According to DFT-r2SCAN, NiAs-type SnCu (r2SCAN-relaxed structure) has an average Fermi velocity of 12.8 ×10⁵ m/s.